CdGaAsS (R3m), +2% biaxial strain in the (0001) plane, other dimensions held; HSE06; calculated minimum direct band gap 1.190 eV
InGaN2 (R3m), at 4 GPa; PBEsol; volume 13.1 Å3/atom
Co2Fe (C2/c); PBEsol+SOC; DOS within ~0.2 eV of EF 1.098 states/eV per atom; highest spin moment of any atom 2.471 Bohr magnetons; maximum absolute site-resolved orbital moment m_orb 0.075 Bohr magnetons
ZrVNiSi3 (zirconium vanadium nickel silicide) (Amm2); MACE-MPA-0 (machine-learned potential) (remark: without LO-TO splitting); highest phonon wavenumber at q = 0 (without LO–TO splitting) 323 1/cm
InAl3P2As2 (Amm2), +1.2% uniaxial strain along [100]; r2SCAN; volume 23.0 Å3/atom
barium fluorozirconate (Cmme); DD-r²SCANH; calculated band-gap energy 11.95 eV
K2SrGeCl6 (R3); evGW0@PBEsol; calculated minimum direct band gap 6.149 eV
Sc2InN3 (scandium indium nitride) (P-3m1), +0.5% uniaxial strain along [0001]; rSCAN; strain energy 0.313 meV/atom; uniaxial stress σ (positive in tension) 1.732 GPa